DFT results

Nb₃SnSe₂S₆, sheet by GFN1-xTB (tight binding) (remark: doubtful: the cell and its end members may not have kept one structure) -> mixing energy relative to isostructural Nb₃SnS₈ and Nb₃SnSe₈ sheets -20.82 meV/atom